Calculated properties

crystal, symmetry, functional, result, experimental value
anti-CdI2-type dititanium monoxide, "P-3m1, No. 164", LDA, ΔHf -2.1 eV/atom, -
AlCd15PTe31Zn16, "Cm, No. 8", HSEsol, D_calc 5.75 g cm⁻³; E_compound − E_competing phases 28 meV atom⁻¹, -
LiMo3S8Ta, "P6_3/mmc, No. 194", r2SCAN, total magnetic moment per atom 0.0 Bohr magnetons per atom, -
Ga6La4O15(101) surface, "Ima2, No. 46", r2SCAN, γ_surf 1.2 J/m2, -
B3Ba2In2N3, "P321, No. 150", r2SCAN, D_calc 4.77 g cm⁻³; E_compound − E_competing phases 190 meV atom⁻¹; E_coh per atom 5.05 eV/atom; density of states at the Fermi level 0.38 per eV per atom, -
IrOs3Sc2TaZr, "Pmm2, No. 25", r2SCAN, ΔHf -0.7 eV/atom, -
Hf2InLiS6, "I4_1/amd, No. 141", r2SCAN+rVV10, compression modulus 56 GPa, -
InLi3Se4SiTe, "P2_1, No. 4", r2SCAN, D_calc 3.92 g cm⁻³; E_compound − E_competing phases 59 meV atom⁻¹; E_coh per atom 3.34 eV/atom, -
PdSe3Sr4, "P-6m2, No. 187", r2SCAN+rVV10, D_calc 4.78 g cm⁻³; E_compound − E_competing phases 74 meV atom⁻¹; E_coh per atom 4.40 eV/atom, -
Au2Rh2Zn3, "I4/mmm, No. 139", r2SCAN, calculated E_gap 0.0 eV, -
CuAlTe2, Pmc21, HSE06, calculated min. direct gap 1.74 eV, CuAlTe2 (I-42d): band gap = 2.06 eV (approximate)
Cl8CsK3Sn2, "P1, No. 1", HSE06, calculated E_gap 4.8 eV, -
Al2GeTe2, "P3m1, No. 156", HSE06, calculated min. direct gap 1.48 eV; bandgap calculated with spin–orbit coupling (SOC) 1.24 eV, -
Tl3Si26, P3m1, r2SCAN+rVV10, total magnetic moment per atom 0.0 Bohr magnetons per atom, -
NNd5Se4(131) surface, "C2/m, No. 12", PBEsol, γ_surf 0.8 J/m2, -
ZnFe7O12, P-1, r2SCAN+U, cell volume per atom 10 Å³/atom, -